Simulation summary

[r2SCAN] CaMg2Al6O12 in P-6: B/G ratio = 1.58, v_l = 10.1 km/s, v_t = 5.89 km/s, average elastic wave velocity v_m = 6.53 km/s, T_D = 940 K, glass limit of κ_lat = 2.8 W m⁻¹ K⁻¹
[r2SCAN] BaZnTe2O7 in Ama2: B/G ratio = 2.03, v_l = 4.92 km/s, v_t = 2.68 km/s, average elastic wave velocity v_m = 2.99 km/s, T_D = 368 K, glass limit of κ_lat = 0.97 W m⁻¹ K⁻¹